We ran DFT (r2SCAN) on tetragonal In2B2PSb3 (P-4m2) and found that its Debye characteristic temperature from elastic data is 306.2 K.